- ZnYCsSe3 in Cmcm, no. 63: DFT (PBEsol) εs 11.8
- SnCd2GeBr8 in P-1, no. 2: r2SCAN+rVV10 calculated band-gap energy 2.42 eV
- ZnSiN2 in I-42d, at 4.5 GPa: DFT (PBEsol) calculated minimum vertical band gap 3.335 eV
- Be4CdSSe4 in I-4m2, no. 119: HSE06 hybrid DFT average volume per atom 18.5 Å³/atom